Calculated properties

According to r2SCAN+rVV10, a gain peak (mostly the Se-H stretch of SeH bonded to Hf) in the infrared difference spectrum (after less before, reacting groups only, field normal to the surface, 20 cm-1 line width) of the step O-HfCl3* + H2Se → O-HfCl2(SeH)* + HCl (earlier: HfCl4 binds at O-H and loses Cl as HCl) on α-cristobalite SiO2(101) with 4.9 single silanols per nm² (1.6 nm² cell) (remark: such values missed their lab check in r2SCAN+rVV10; the product may have lower forms) has a harmonic wavenumber of 2416 cm-1.